dissociation of adsorbed SiBr$_2$Cl$_2$ into SiBrCl$_2$* and Br* on Si-terminated NbSi$_2$(10$\bar{1}$2) / RPBE//rev-vdW-DF2 (remark: the reactant is unbound in this method, so this means little) / activation barrier from the adsorbed reactant 0.58 eV
2H-tungsten(IV) selenide, Re$_\text{W}$ defect / r²SCAN+rVV10 with HSE06 band edges (remark: such peaks were too low in GaN) / emission peak if radiative (hole capture at charge 0) 0.86 eV
non-crystalline Ta$_2$O$_5$ with 4.7 OH groups per square nanometre and Ru(CO)$_3$(tmm·H) grafted onto O by reaction of Ru(tmm)(CO)$_3$ with a surface O-H group, reaction Ru(CO)3(tmm·H)* + H2 → Ru(CO)2(tmm·H)(H2)* + CO, supercell area 1.27 nm², p$_{gas}$ = 10 Pa / transition-state theory on HSE06-D3(BJ)//r²SCAN+rVV10 (remark: not checked against measurements; a lower path may exist; one patch of a glass that a learned potential made; the slab has a lower form; with estimated vibrations) / log10 of the net rate per site in s⁻¹, ignoring competing reactions (150 °C) -7.3 / log10 of the net rate per site in s⁻¹, ignoring competing reactions (250 °C) -5.2 / log10 of the net rate per site in s⁻¹, ignoring competing reactions (350 °C) -3.7 / log10 of the net rate per site in s⁻¹, ignoring competing reactions (450 °C) -2.7
peroxide defect formed by hole self-trapping (charge state +2) in a-InGaZnO$_4$ (cooling rate 270 K/ps), on atoms no more than a few Å from an O site at the VB top that originally had 1.82 Å Ga–O, 1.86 Å Zn–O and 2.24 Å In–O bonds / HSE06 hybrid DFT (remark: a learned potential made the glass; not checked against measurements, and a related check on crystals missed; one site in one model) / transition level below conduction band (+2/0) 1.90 eV / transition level above valence band (+2/0) 0.70 eV